CCHCHCH(C)O/Ru(10-11) adsorption system
functional: rev-vdW-DF2
remark: this method missed its lab check
ΔE_f (vs. CH₄(g), H₂O(g), H₂(g)): 4.59 eV